When a neutral vacant Si site (10-fold site) in Si4 Ta1 Ti1 [F222] (36-atom simulation cell, with respect to the elemental phases) is calculated with r2SCAN+SOC (remark: doubtful: it includes the strain energy of another functional's geometry), the E_form is 2.11 eV.

When a sheet of Hf3SSe5 [R3] (2 layers) is calculated with optB88-vdW, the computed minimum vertical band gap is 1.427 eV.